Formula; Symmetry; Functional; Shear modulus [GPa]; Young's modulus [GPa]
Sr₂AuGe₃; No. 69; r2SCAN meta-GGA; 41; 99